Computed values

Q: What does rev-vdW-DF2 give for hexagonal BaGaSi (space group P6̄m2, no. 187) (remark: doubtful: the pseudopotential, basis or grid may have caused an error)?
A: The maximum zone-centre phonon frequency ω_max of the modelled cell is 314.2 cm^-1.